First-principles data

DD-RSH-CAM predicts that RbAu2PSe4 [I222] (at 1.5 GPa) has a computed Eg of 2.06 eV. rVV10 gives Hg₃SbAs₂P₃ [Cm, #8] (remark: doubtful: the gap is so narrow that the bands may be crossed or inverted) a computed Eg of 0.07 eV. rVV10 gives ordered KGaS₁.₅Te₀.₅ [P3m1, #156] (external pressure of 1 GPa) a computed Eg of 0.00 eV. HSE06 hybrid DFT predicts that HfTaNbC2 [Imm2] (-1% biaxial strain in the (001) plane) has a computed Eg of 0.00 eV.